First-principles data

| crystal | space group | system | theory | remark | formation enthalpy [eV] |
|---|---|---|---|---|---|
| MoW2Ge2Si4 | Cm, no. 8 | Mo_Ge[0] (next to 3 Ge, 3 Mo, 2 Si and 2 W), relative to the pure elements, supercell of 27 atoms | DFT-PBEsol | - | 2.58 |
| Zr3CN2 | P-3m1 | neutral Zr vacancy (next to 3 C and 3 N), 24-atom cell, from the pure elements | DFT-PBE | doubtful: it includes the strain energy of another functional's geometry | 5.07 |
| zinc-blende ZnS | F-43m, no. 216 | Cu_i[0], 32-atom supercell, Zn-rich conditions | DFT-PBE | - | 2.92 |
| PdLi | P-6m2, no. 187 | V_Li[0], 36-atom supercell, Li-rich conditions | PET-MAD-S 1.6 (machine-learned potential) | - | 1.36 |